the Si(100)–GdSi2 interface, with Be segregation was studied in r2SCAN with HSE06 band edges (remark: this method failed its lab check; 4f levels left out), where its Schottky barrier to the conduction band equals 0.36 eV and its Schottky barrier to the valence band equals 0.76 eV.